DFT results

crystal & symmetry & case & functional & remark & result \\
\hline
ordered AlSb$_{0.5}$As$_{0.5}$ & P$\bar{4}$m2 & carbon in an interstitial position (C$_{\mathrm{i}}$), alloy with ordered site occupancies & HSE06 & a lower state may be missing; this method missed its lab check on levels & zero phonon line (hole capture at charge -1) 0.95 eV; relaxation energy (hole capture at charge -1) 0.39 eV; mean phonon energy (hole capture at charge -1) 35 meV; classical barrier to nonradiative capture (hole capture at charge -1) 0.20 eV; emission peak if radiative (hole capture at charge -1) 0.56 eV; emission width at 300 K (hole capture at charge -1) 0.36 eV \\
otherwise clean GaN(10-10), with one Si atom in the nearest like top site that isn't bonded to the site & - & reaction CH3* + H* → CH4(g) (recombinative desorption) at two bonded surface atoms (Ga-CH3 and N-H), 1.32 nm² cell & transition-state theory on ωB97M-V//r²SCAN+rVV10 & r2SCAN+rVV10 missed its lab check on barriers & log10 of the rate constant of crossing the barrier in s⁻¹ (700 °C) 0.4; log10 of the rate constant of crossing the barrier in s⁻¹ (900 °C) 2.6; log10 of the rate constant of crossing the barrier in s⁻¹ (1100 °C) 4.1 \\
amorphous InGaO_x (In/Ga = 1/2) & - & H atom (neighbours In at 1.79 Å (which has 4 O), In at 2.27 Å (5 O); nearest O at 2.29 and 2.72 Å) at an O vacancy holding one H (charge 0; as H on metal; the missing O was bonded to 4 In; nearest metals In at 2.0 Å, In at 2.3 Å, In at 2.4 Å, Ga at 3.4 Å and Ga at 3.6 Å) & LAK on r²SCAN geometries & a learned potential made the glass; it may ionize in a larger cell; this form is never the stable one in HSE06 & net s spin on the atom (in its PAW sphere) 0.006 electrons \\
TiB$_2$ & P6/mmm & K impurity, chemical potentials bounded by the elemental phases or spontaneous vacancy formation, competing compounds not considered & r2SCAN & this method missed its lab check; may not be converged with the cell's size; this route is in doubt & equilibrium activation energy of diffusion by Ti vacancies, from its most stable site (Ti-rich) 10.56 eV; equilibrium activation energy of diffusion by Ti vacancies, from its most stable site (B-rich) 7.19 eV \\
alpha-cristobalite SiO$_2$ (101) surface bearing 4.9 F per square nanometre & - & ligand transfer F* + AlF(CH3)2 → CH3* + AlF2(CH3), which hands CH3 to a top Si atom (originally bonded to 3 O and 1 F), A = 1.63 nm² per surface cell & rev-vdW-DF2//r²SCAN+rVV10 & r2SCAN+rVV10 missed its lab check on barriers; a higher saddle may lie on the way & activation barrier (from the adsorbed state) 0.82 eV; transition-state energy (relative to the separated reactants) 0.37 eV; reverse barrier (from an intermediate) 1.57 eV; overall barrier (largest rise from any state to a later one, desorption included) 0.82 eV \\
tungsten on the gallium site with added hydrogen near the interface of a-HfO$_2$ on a-InGaZnO$_4$ & - & in the amorphous InGaZnO$_4$, 1.4 Å away from interface 1 & r2SCAN & one site in one model; includes a wider rearrangement of the stack; an unsure charge correction; not checked against measurements & binding energy (positive if bound) relative to interstitial H 5.8 Å into the amorphous InGaZnO4 (Fermi level at the VBM of amorphous InGaZnO4) -0.13 eV; binding energy (positive if bound) relative to interstitial H 5.8 Å into the amorphous InGaZnO4 (Fermi level at mid-gap of amorphous InGaZnO4) -0.13 eV; binding energy (positive if bound) relative to interstitial H 5.8 Å into the amorphous InGaZnO4 (Fermi level at the CBM of amorphous InGaZnO4) -0.13 eV \\
monoclinic Ga$_2$O$_3$ & - & complex of lithium replacing gallium and titanium replacing gallium (Li$_{\mathrm{Ga}}$–Ti$_{\mathrm{Ga}}$), charge +2, spin 3/2, on the Ga site with 4 O at a mean 1.84 Å and the Ga site with 6 O at a mean 2.00 Å, about Cs symmetry, nucleus: Ti with 6 O at 1.88 to 2.13 Å, part of the defect, 3.65 Å from the atom with the most spin & HSE06 & transition-metal guests' couplings missed their lab check; the ground state is unsure & isotropic ⁴⁷Ti hyperfine coupling a 0.04 MHz; axial ⁴⁷Ti hyperfine coupling b (A∥ = a + 2b) -0.04 MHz \\
amorphous TiSi2O6 & - & reaction Ti-O + NH3 → Ti-NH2 + H-O of one molecule with one Ti-O bond, at one 1.79 Å bond picked as typical, with the attacked Ti bonded to 5 O, and the leaving O to 2 Ti at an angle of 120° to the bond & transition-state theory on r²SCAN+rVV10 & not checked against measurements; a learned potential made the glass; other bonds change too; the attacked bond doesn't fully break; a higher saddle may lie on the way; no tunnelling or back reaction & log10 of the prefactor in s⁻¹ (including the zero-point term, 25 °C) 14.8; log10 of the prefactor in s⁻¹ (including the zero-point term, 400 °C) 13.8; log10 of the prefactor in s⁻¹ (including the zero-point term, 900 °C) 13.6 \\